Calculated properties

## La2RhIn8 [P4/mmm, #123]
r²SCAN results
bulk modulus: 65 GPa